First-principles data

[binary-encounter-Bethe (BEB) theory on Hartree-Fock orbitals with an ωB97M-V threshold] gaseous InBr3(OMe2), name: tribromo(dimethyl ether)indium (remark: not checked against measurements): total cross section for ionization by electron impact at 100 eV = 21.2 Å², total cross section for ionization by electron impact at 200 eV = 16.7 Å², total cross section for ionization by electron impact at 500 eV = 9.79 Å², total cross section for ionization by electron impact at 1000 eV = 5.95 Å²
[RPBE//rev-vdW-DF2] MoO2Br* decomposition to MoO2* + Br* over Mo/N-terminated β-Mo2N(001) (remark: this method puts whole depositions too far uphill): reaction energy relative to isolated adsorbed species, without coadsorbate interactions = -0.41 eV
[r2SCAN meta-GGA] interstitial O in amorphous InGaZnO4 (cooled at 270 K/ps), at a site where it rests at charge 0 as a peroxide ion, with O bonded to Ga at 1.98 Å, Ga at 2.12 Å, and O bonded to In at 2.09 Å, In at 2.22 Å (remark: a learned potential made the glass; not checked against measurements, and a related check on crystals missed; one site in one model): (0/2-) transition level above the valence band = 0.15 eV
[HSE06-D3(BJ)//r2SCAN+rVV10] H-terminated GaN(0001) apart from the reaction site, reaction NH2* + H* → NH3(g) (recombinative desorption) at two neighbouring top atoms (In-NH2 and Ga-H), H adatoms at 0.75 per surface atom, 1.05 nm² cell (remark: r2SCAN+rVV10 missed its lab check on barriers; the surface rearranged as it relaxed): barrier height = 2.11 eV, barrier for the back reaction of the adsorbed products = 1.87 eV, overall kinetic barrier for reaction and desorption (largest cumulative climb between any state and a later one) = 2.15 eV
[DFT (PBEsol)] single Rh adatom at a B-type step on Rh(111) with Ti in every other edge site (remark: the same calculation in r2SCAN+rVV10 missed its lab check on metal adatoms; the adatom is metastable, as it's lower once it enters or rearranges the surface; the added element's arrangement is assumed): step-foot adsorption energy, E_ads = E(slab+atom) − E(slab) − E(atom) = -6.131 eV
[r2SCAN-D4//ωB97X-D3(BJ)] bond scission in a free AsH2(CF3) molecule to form AsH2 and CF3 (remark: not checked against measurements): dissociation energy at 0 K = 2.53 eV
[PBEsol ΔSCF on r2SCAN+rVV10 geometries] clean RuAl(110), surface Al atom (bonded to 6 Ru and 2 Al, and to O of the adsorbate; 0.1 Å above the adsorbate-free surface's top heavy atom) beside intact adsorbed HCOOH, θ = 1.00 nm⁻² (remark: its lab check passed, but had no case like this; its calibration, in a metal, may not carry over; at best metastable, as a reacted form is lower): Al 2p3/2 core-level binding energy relative to E_F (calibrated against one experimental peak) = 72.32 eV
[DLPNO-CCSD(T)/CBS//B3LYP-D4 plus ωB97M-V/SMD solvation] aqueous cleavage of the Si-P bond of SiH2(OH)-PH2 (a cluster model of phosphorus-doped silicon) by OH⁻, 3 extra explicit H2O, [etchant] = 1 M, associative pathway (remark: this method missed its lab check; the change with temperature is unreliable): log10 of the reaction rate per bond in 1/s from the Eyring equation at 80 °C with 1 M etchant = 3.0
[ωB97X-D3(BJ)] gas-phase reaction Zr(N(CH3)2)4 + cyclo[OSiH2OSiH2] → Zr(OSiH2OSiH2N(CH3)2)(N(CH3)2)3, second reactant: a molecular model of a siloxane ring of two Si; surface modeled: silica (remark: the new group bends back onto the metal, which a surface may not allow): Hirshfeld charge on Zr in the product = 0.66 e, Hirshfeld charge q(Si) at the product's reaction site = 0.44 e
[a collision-limit estimate on ωB97M(2)//PBE0-D3(BJ)] the gas-phase reaction IrF5 → IrF4 + F (remark: not checked against measurements): log10 of the upper limit to the high-pressure-limit rate constant (s⁻¹) at 200 °C = -3.7, log10 of the upper limit to the high-pressure-limit rate constant (s⁻¹) at 300 °C = -0.2, log10 of the upper limit to the high-pressure-limit rate constant (s⁻¹) at 400 °C = 2.2
[PBEsol + Boltzmann transport with a constant mean free path] Cu4MgY (F-43m), after r2SCAN structural relaxation (remark: not checked against measurements): three-axis average of the transverse orbital MR at a field-mean free path product of 100 T nm = 0.94 %, three-axis average of the transverse orbital MR at a field-mean free path product of 1000 T nm = 29 %, orbital LMR at B × MFP = 100 T nm (mean of three axes) = 0.38 %, orbital LMR at B × MFP = 1000 T nm (mean of three axes) = 9.0 %
[PBEsol on HSE06 geometries] c-In2O3, Mg substituting for In, charge 0, spin 1/2, on the In site with 6 O at a mean 2.19 Å, about C2 symmetry, nucleus: In with 5 O at 2.12 to 2.21 Å, 2.51 Å from the atom with the most spin, mean of 2 alike (remark: a lower, rearranged state exists; the isotropic part lacks core polarization): ¹¹⁵In isotropic hyperfine constant = -95.4 MHz, axial hyperfine parameter b for indium-115 (with A∥ = a + 2b) = 2.72 MHz
[DD-PBE0] self-trapped holes (a peroxide at charge +2) in amorphous In-Ga oxide (In:Ga = 1:5), on atoms within a few Å of an O site at the top of the valence band, originally bonded to Ga at 1.86 Å, In at 2.03 Å, In at 2.13 Å (remark: a learned potential made the glass; not checked against measurements, and a related check on crystals missed; one site in one model): (2+/0) transition level below the conduction band = 2.44 eV, (2+/0) transition level above the valence band = 1.78 eV
[DFT (PBEsol)] 3-atom Al cluster on the bare m-HfO2(-111) surface, non-reacted adsorption configuration (remark: the same calculation in r2SCAN+rVV10 missed its lab check): energy of the heaped or upright form less the flat-lying form = 0.28 eV
[LAK on r2SCAN geometries] amorphous InGaZnO_x (In/Ga/Zn molar ratio 3/1/2), O atom (neighbours Ga at 1.91 Å (which has 4 O), Zn at 2.05 Å (4 O), Zn at 2.09 Å (4 O), In at 2.22 Å (4 O); 3.13 Å from the defect) at an O vacancy (charge +1; the missing O was bonded to 2 In and 1 Ga; nearest metals Ga at 1.7 Å, In at 2.1 Å, In at 2.4 Å, Ga at 3.4 Å and Zn at 3.5 Å) (remark: not checked against measurements; a learned potential made the glass; this form is never the stable one in HSE06): ¹⁷O a_iso = -48.2 MHz, oxygen-17 principal hyperfine parameter A of smallest magnitude = -40.4 MHz, intermediate-magnitude ¹⁷O A-tensor principal component = -40.5 MHz, ¹⁷O HFC tensor principal value of greatest magnitude = -63.8 MHz
[r2SCAN-D4/SMD//B3LYP-D4 with 12 explicit outer waters] formation of [Mg(C6H5O7)(H2O)3]⁻ from [Mg(H2O)6]²⁺ and C6H5O7³⁻ with release of 3 H2O in aqueous solution, ligand, in any protonation state: citrate (remark: the same calculation in ωB97M-V/SMD missed its lab check; the method's mean absolute error on like measurements is 1.9 log units): common logarithm of the equilibrium binding constant at 25 °C = 12.9
[r2SCAN+rVV10] α-GeTe (R3m), O on Te's site (remark: this charge state isn't settled): closest oxygen–germanium distance, charge state -2 = 1.89 angstrom, off-center displacement of O (charge state -2) = 1.15 angstrom
[PBE0-D3(BJ)] gaseous Ge(OH)3: central-atom-to-ligand Ge-O distance = 1.774 angstrom, IAO atomic charge at the Ge center = 1.23 e, QTAIM charge on the central Ge = 1.81 e
[ωB97M-V//ωB97X-D3(BJ)] the gas-phase dissociation GaMe2(NMe3)⁺ → GaMe2 + NMe3⁺ (remark: not checked against measurements): ΔE of dissociation at 0 K = 3.77 eV
[rev-vdW-DF2] Ru(s) formation from Ru(PF3)5(g) and 5 (CH3)2NNH2(g) with 10 HCN(g), 5 PH3(g) and 15 HF(g) as by-products (remark: this method missed its lab check, putting depositions too far uphill): ΔE_rxn (electronic) = 24.45 eV, reaction free energy ΔG(T = 200 °C, p_i = 1 bar for each gas) = 4.02 eV, reaction free energy ΔG(T = 300 °C, p_i = 1 bar for each gas) = 0.36 eV, reaction free energy ΔG(T = 400 °C, p_i = 1 bar for each gas) = -3.30 eV
[r2SCAN-D4//PBE0-D3(BJ)] gas-phase reaction AlH2(Me-amd) → AlH2(CH3) + CH3NCNCH3, Me-amd: N,N'-dimethylacetamidinate (remark: the same calculation in ωB97M-V missed its lab check on main-group barriers; the saddle lies below the separated products; a bond opens before this saddle, over an unknown barrier): single-step activation enthalpy at 298 K = 232.0 kJ mol⁻¹
[RPBE//r2SCAN+rVV10] bare (110) surface of rutile TiO2, ligand transfer O* + CCl4 → O-CCl3* + Cl*, which hands Cl to a top Ti atom (originally bonded to 5 O), 1.15 nm² surface cell (remark: not checked against measurements; other bonds change too; sensitive to the slab's thickness; the saddle may be that of another motion): reverse activation barrier, E_a,rev = 2.77 eV
[RPBE//r2SCAN+rVV10] bare TiN(100), inhibitor layer of butanethiol (bound by BuSH → C4H9S* + ½ H2), 1.78 nm² cell (remark: r2SCAN+rVV10 missed its lab check on layers' densities and losses; its electronic state is in doubt): reaction energy per molecule for raising the grafting density from 3.9 to 4.5 nm⁻² = -0.09 eV, reaction energy per molecule for raising the grafting density from 4.5 to 5 nm⁻² = 0.86 eV, reaction energy per molecule for raising the grafting density from 5 to 5.6 nm⁻² = 1.21 eV, reaction energy per molecule for raising the grafting density from 5.6 to 6.2 nm⁻² = 1.36 eV
[transition-state theory on optB88-vdW//r2SCAN+rVV10] hydroxylated m-ZrO2(-111) surface (4.5 bridging OH/nm²), reaction O-H* + Ru(tmm)(CO)3 → O-Ru(CO)3(tmm·H)* (Ru(tmm)(CO)3 = tricarbonyl(trimethylenemethane)ruthenium) at a full inhibitor layer of aniline (bound by aniline + OH* → C6H6N* + H2O; 2.3 per nm²), less one molecule per cell,, 1.33 nm² supercell, gas pressure 10 Pa (remark: not checked against measurements; other bonds change too; the product can fall back, so it assumes a further step that takes 1 s; with estimated vibrations): lg(r_net / s⁻¹) per site, competing pathways excluded, T = 150 °C = -9.9, lg(r_net / s⁻¹) per site, competing pathways excluded, T = 250 °C = -10.3, lg(r_net / s⁻¹) per site, competing pathways excluded, T = 350 °C = -10.8
[PBEsol ΔSCF on r2SCAN+rVV10 geometries] α-quartz SiO2(0001) with a geminal silanol density of 9.7 nm⁻², Hf atom (in C12H33HfN4; bonded to 4 N, and to O of the surface) of reacted Hf(NEtMe)4 (turned into C12H33HfN4 (with H from the slab, on O)), θ = 0.70 nm⁻² (remark: its lab check passed, but had no case like this; its calibration, in a metal, may not carry over; other products may be lower; less sure for a transition metal in a compound): Hf 4f7/2 XPS binding energy referred to the vacuum level of the surface before adsorption and calibrated to a single measured peak = 20.28 eV
[r2SCAN ΔSCF] amorphous Ta2O5 capacitor with TiN(001) electrodes and 5.2 excess O atoms per nm², O atom (bonded to 2 Ta at 1.92 to 2.08 Å and 1 Ti at 2.59 Å; 2.4 Å into the amorphous Ta2O5 from the electrode's outer plane) in a stack (remark: atoms' shifts narrowly missed their lab check; one small model of the interface; the oxide's binding energies are probably too high): O 1s core-level binding energy referenced to E_F and calibrated against one experimental peak = 530.56 eV
[rev-vdW-DF2] hydroxylated α-Al2O3(0001), with 15.3 bridging OH per nm², band of the bend of OH bonded to two Al (mixed with the symmetric N-C stretch of CH3 bonded to N; rock of CH3 bonded to N; the higher in wavenumber of 2 such; 2 modes per cell) at the reacting site after the step O-H* + SiMe2(NMe2)2 → O-SiMe2(NMe2)* + HNMe2, 1.4 nm² cell (remark: not checked against measurements; the product may have lower forms): surface-normal component of the infrared intensity per cell = 23 km/mol
[r2SCAN with HSE06 band edges] rutile SnO2 (P42/mnm), interstitial Au (remark: a lower state may be missing; a further charge may be stable; a charge may not be stable; the carriers may be the host's own): highest stable charge state = 4 e
[harmonic transition-state theory on RPBE//rev-vdW-DF2] CH3C(CH2)CH3 ligand transfer from adsorbed Ti(CH3C(CH2)CH3)F3 to the Al-terminated γ-TiAl(110) surface to leave adsorbed TiF3 (remark: may include the slab's own magnetism): log10 of the backward rate constant in site⁻¹ s⁻¹ at 300 °C and unit coverages = 3.0
[LAK with a full core hole on r2SCAN geometries] amorphous InGaZnO_x (In/Ga/Zn molar ratio 1/2/1), O atom (of a hydroxyl; neighbours In at 2.12 Å (which has 6 O), In at 2.31 Å (6 O); H at 0.967 Å; 0.97 Å from the defect) at interstitial H (charge +1; as a hydroxyl; nearest metals In at 2.7 Å, Ga at 2.9 Å, In at 2.9 Å, Ga at 3.2 Å and Ga at 3.3 Å), convolved with a 1 eV broadening function, energies calibrated on the observed peak of ZnO (remark: such values missed their lab check; a learned potential made the glass; includes a lasting rearrangement of the glass): O K-edge absorption onset at a cross section of 0.25 Mb = 533.10 eV, O K-edge XAS centroid (528–548 eV) = 538.95 eV, oxygen K-edge absorption peak energy (1st of 2 peaks) = 534.7 eV, position of the 2nd of 2 oxygen K-edge absorption peaks = 541.5 eV
[RPBE//r2SCAN+rVV10] 2×1-reconstructed Si(001) with rebonded SB steps, otherwise H-terminated, reaction SbH3(g) → SbH2* + H* (dissociative adsorption) at two neighbouring rebonded atoms at a step's foot (bare Si and bare Si), 4.73 nm² surface cell (remark: not checked against measurements): reaction energy with the separated reactants as the zero of energy, to the product = -2.38 eV
[CCSD(T) with measured sublimation enthalpies and rev-vdW-DF2's formation energy of the solid] reaction 2 Ru(dmbd)(CO)3(g) + 3/2 Si2H6(g) → Ru2Si3(s) + 6 C2H2(g) + 6 CO(g) + 17/2 H2(g), dmbd: 2,3-dimethylbutadiene: ΔH_r at 298 K = 12.98 eV